According to r²SCAN molecular dynamics, the recoil ejection of SiF from the surface of Si0.5Ge0.5(100)-(2×1), with one H on each dimer atom, then modified (H replaced by F: 3.3 per nm²) (kick along the outward normal to the group SiF as a whole, which has 3 Si-Ge bonds to the surface and whose Si lies 1.52 Å below the highest atom, 1.22 nm² cell at 0 K) (remark: not checked against measurements) has a kinetic energy left in the outward centre-of-mass motion of SiF once free of the surface, estimated for a recoil of 7.502 eV of 0.14 eV and a kinetic energy left in the outward centre-of-mass motion of SiF once free of the surface, estimated for a recoil of 8.494 eV of 1.50 eV.